orthorhombic Sc5In3N8 (Pmm2, no. 25) by PW91 → hole mass (harmonic mean over directions) 0.677 m_e
cubic Cs2FeCdGe6N6 (Fm-3m, no. 225) by DFT (LDA) → hole mass (harmonic mean over directions) 0.621 m_e